HSE06@PBE gives the InGaAlP3 (11-20) surface (space group P3m1) (t_film = 5.9 Å) a calculated lowest direct band-gap energy E_dir of 1.389 eV.
hybrid DFT (HSE06) predicts that the (11-20) surface of HgZnSe2 (space group R3m) (6.2 Å film) has a calculated lowest direct band-gap energy E_dir of 2.038 eV.
hybrid DFT (HSE06) gives the GaAlAs2 (11-20) surface (space group P3m1) (t_film = 4.0 Å) a calculated lowest direct band-gap energy E_dir of 2.636 eV.
HSE03 predicts that a sheet of InSbSeTe2 (space group R3m) (1 layer) has a calculated lowest direct band-gap energy E_dir of 1.024 eV.
Experimentally, bulk GaN (wurtzite, P63mc) has a band gap of 3.42 eV (300 K). PBEsol+D3 predicts that the (10-10) surface of wurtzite GaN (space group P63mc) (11.0 Å film) has a calculated lowest direct band-gap energy E_dir of 1.495 eV.
In experiments on bulk SnS2 (CdI2 type, P-3m1), the smallest direct gap is 2.88 eV (single crystal, forbidden direct transitions, optical absorption). DFT-LDA gives a freestanding sheet of 4H-SnS2 (4-layer slab) a calculated lowest direct band-gap energy E_dir of 1.369 eV.
GLLB-SC predicts that the HgMg2SeTe2 (100) surface (space group Imm2) (t_film = 4.5 Å) has a calculated lowest direct band-gap energy E_dir of 3.105 eV.
PBE+D3(BJ) gives a freestanding sheet of InSbSTe2 (space group R3m) (layer count 1) a calculated lowest direct band-gap energy E_dir of 0.787 eV.
DFT (PBEsol) predicts that the Au2O3 (010) surface (space group Fdd2) (t_film = 12.8 Å) has a calculated lowest direct band-gap energy E_dir of 0.266 eV.
r²SCAN+rVV10 predicts that TiGeO4 (space group Cmmm) has a calculated lowest direct band-gap energy E_dir of 1.710 eV.
Experimentally, AlN (P63mc) has a band gap of 6.2 eV (wurtzite, 298 K). hybrid DFT (HSE06) gives AlN a calculated lowest direct band-gap energy E_dir of 5.486 eV.
HSE06@PBE gives a freestanding sheet of Al2SeS (space group P-3m1) (layer count 1) a calculated lowest direct band-gap energy E_dir of 3.499 eV.
DFT (r2SCAN) predicts that the Sn3STe2 (10-10) surface (space group P-3m1) (t_film = 15.0 Å) has a calculated lowest direct band-gap energy E_dir of 0.167 eV.
PW91 predicts that the Ga2AlP2Sb (11-20) surface (space group P3m1) (t_film = 4.1 Å) has a calculated lowest direct band-gap energy E_dir of 1.898 eV.
SCAN predicts that the cubic K2PtBr6 (111) surface (t_film = 18.3 Å) has a calculated lowest direct band-gap energy E_dir of 1.597 eV.
rev-vdW-DF2 gives Al2AsSb (space group P3m1) a calculated lowest direct band-gap energy E_dir of 0.336 eV.